Calculated properties

Zr₃N₂ [No. 167] | phonons alone in r²SCAN, at 300 K | electron λ_mfp (300 K, r2SCAN, any SOC correction applied) 5.1 nm | electron-phonon resistivity ρ_e-ph at T = 300 K 44.72 μΩ·cm